Fe3Se4S2 [Pm, monoclinic] by r2SCAN => second-order elastic constant C11 294 GPa, second-order elastic constant C12 60.1 GPa, second-order elastic constant C13 47.9 GPa, second-order elastic constant C22 263 GPa, second-order elastic constant C23 66.4 GPa, second-order elastic constant C33 287 GPa
La2PSe [R-3m, rhombohedral] by r2SCAN+rVV10 => second-order elastic constant C11 133 GPa, second-order elastic constant C12 40.5 GPa, second-order elastic constant C13 58.0 GPa, second-order elastic constant C33 112 GPa, second-order elastic constant C44 61.8 GPa, second-order elastic constant C14 24.1 GPa